Computed values

When Cs2(PF6)I [R-3m] is calculated with DFT-r2SCAN, the cesium 5p occupation number per atom is 6.0, the DOS-weighted average of E − E_VBM over occupied Cs 5p states is -6.90 eV, the phosphorus 3p occupation number per atom is 0.8, the DOS-weighted average of E − E_VBM over occupied P 3p states is -8.66 eV, the iodine 5p occupation number per atom is 5.8 and the DOS-weighted average of E − E_VBM over occupied I 5p states is -0.12 eV. We ran DFT-r2SCAN on uranyl molybdate [P21/c] and found that its uranium 6d occupation number per atom is 1.6, its DOS-weighted average of E − E_VBM over occupied U 6d states is -3.13 eV, its uranium 5f occupation number per atom is 2.6, its DOS-weighted average of E − E_VBM over occupied U 5f states is -1.64 eV, its molybdenum 4d occupation number per atom is 3.4 and its DOS-weighted average of E − E_VBM over occupied Mo 4d states is -3.64 eV. When Li2SnSe3·7H2O [P-1] is calculated with r2SCAN+rVV10, the tin 5s occupation number per atom is 1.3, the DOS-weighted average of E − E_VBM over occupied Sn 5s states is -7.32 eV, the tin 5p occupation number per atom is 2.0, the DOS-weighted average of E − E_VBM over occupied Sn 5p states is -3.98 eV, the oxygen 2p occupation number per atom is 5.1 and the DOS-weighted average of E − E_VBM over occupied O 2p states is -5.20 eV. When Co2Ga2V3 [R-3m] is calculated with DFT-r2SCAN, the vanadium 3d occupation number per atom is 4.0, the vanadium 3d band centre (filled states only, Fermi level at zero) is -1.61 eV, the cobalt 3d occupation number per atom is 7.9, the cobalt 3d band centre (filled states only, Fermi level at zero) is -2.18 eV, the gallium 4s occupation number per atom is 1.2 and the gallium 4s band centre (filled states only, Fermi level at zero) is -7.54 eV. When GeMnPd6 [P4/mmm] is calculated with DFT-r2SCAN, the manganese 3d occupation number per atom is 5.4, the manganese 3d band centre (filled states only, Fermi level at zero) is -2.91 eV, the palladium 4d occupation number per atom is 9.3, the palladium 4d band centre (filled states only, Fermi level at zero) is -2.76 eV, the germanium 4s occupation number per atom is 1.5 and the germanium 4s band centre (filled states only, Fermi level at zero) is -8.56 eV. When Y6Pd13Ga4 [Im-3m] is calculated with DFT-r2SCAN, the gallium 4p occupation number per atom is 2.2 and the gallium 4p band centre (filled states only, Fermi level at zero) is -3.42 eV. We ran r2SCAN+rVV10 on Bi3TeY4 [I4/mmm] and found that its yttrium 4d occupation number per atom is 2.0, its bismuth 6s occupation number per atom is 1.6, its bismuth 6s band centre (filled states only, Fermi level at zero) is -11.39 eV, its bismuth 6p occupation number per atom is 3.9, its bismuth 6p band centre (filled states only, Fermi level at zero) is -2.83 eV and its tellurium 5s occupation number per atom is 1.6. We ran DFT-r2SCAN on Gd2P3Th [Immm] and found that its gadolinium 5d occupation number per atom is 2.0, its gadolinium 4f occupation number per atom is 7.1, its gadolinium 4f band centre (filled states only, Fermi level at zero) is -5.50 eV, its thorium 6d occupation number per atom is 2.6, its thorium 5f occupation number per atom is 0.5 and its thorium 5f band centre (filled states only, Fermi level at zero) is -2.24 eV.